Simulation summary

## gas-phase dissociative electron attachment e⁻ + GeCl3(Me-amd) → GeCl2(Me-amd) + Cl⁻, Me-amd: N,N'-dimethylacetamidinato
B2GP-PLYP-D3(BJ)//ωB97X-D3(BJ) results
remark: not checked against measurements
reaction threshold energy from thermochemistry at 0 K: 0.26 eV

## gas-phase dissociative electron attachment e⁻ + Nb(NtBu)(NEt2) → Nb(NtBu) + NEt2⁻
ωB97M-V//ωB97X-D3(BJ) results
remark: not checked against measurements; a ground state's spin is unsure
reaction threshold energy from thermochemistry at 0 K: 2.65 eV